Crystal, Symmetry, Case, Method, Remark, Result
Ga2AlAsSe3, Cm, -, PBEsol, -, lowest optical phonon at the zone centre (negative if imaginary) 40.63 cm⁻¹
SnPb2MgTe4, "P2/m, No. 10", "neutral vacancy on the Mg sublattice, 32-atom cell, from the pure elements", PBEsol, doubtful, formation energy 2.0 eV
Pd2Au4In3, -, "(001) film, about 8 Å thick (on the ordered crystal's own axes)", BEEF-vdW, -, work function 4.8 eV
cubic BaFeO3, Pm-3m, -, PBEsol, doubtful, spin polarisation near the Fermi level -16.98 %
FeLiSi2O6 pyroxene, "C2/c, No. 15", -, HSE06, not the ground state, magnetic moment 0.5 μB per atom
Al6CoRu5, "P4/mmm, No. 123", "neutral vacancy on the Ru sublattice (site 3 of 3), 24-atom cell", LDA, -, density of states within about 0.4 eV of the Fermi level 0.676 states/eV per atom
Bi2FeZr3Hf3, "P31m, No. 157", "Ti on the Zr site, 1 in 9", r²SCAN, -, density of states within about 0.4 eV of the Fermi level 0.757 states/eV per atom
Mo2AlN, P63/mmc, -, WC, -, density of states within about 0.4 eV of the Fermi level 0.684 states/eV per atom